Calculated properties

crystal & symmetry & method & result \\
\hline
C$_{12}$H$_{11}$ClN$_4$O & P$\bar{1}$ & r2SCAN+rVV10 & nearest neighbours (H–N) 1.01 Å; nearest neighbours (C–H) 1.08 Å; nearest neighbours (C–O) 1.23 Å; nearest neighbours (C–N) 1.30 Å; nearest neighbours (C–C) 1.39 Å; nearest neighbours (C–Cl) 1.75 Å \\
CeCu2Cl6 & R3 & r2SCAN+rVV10 & distance to the next conduction band 0.08 eV; hole mass 17 m_e; hole density of states mass 16 m_e; effective density of valence states at 300 K 1.6e+21 per cm³; distance to the next valence band 0.00 eV \\
CsTlRu2O8 & C2/m & r²SCAN & sizes of spin moments (with spin-orbit coupling, Ru) 0.38 μB \\
Rb$_3$KTl$_2$Br$_6$ & C2/m & HSE06 & theoretical band gap 4.5 eV \\